Q: What does GGA-PBEsol give for Cs2SnCdI6 [P4/m]?
A: The theoretical VBM–CBM gap is 0.64 eV.

Q: What does r²SCAN give for TiWO4 [Cmmm] ((001) plane strained biaxially by -2.4%)?
A: The theoretical VBM–CBM gap is 0.00 eV.